{"formula": "C10H4N4S2", "sg": "#14", "xc": "r2SCAN+rVV10", "S 3p electron count per atom (filled states)": 3.1, "mean energy of the filled sulfur 3p states measured from the valence band edge [eV]": -4.01}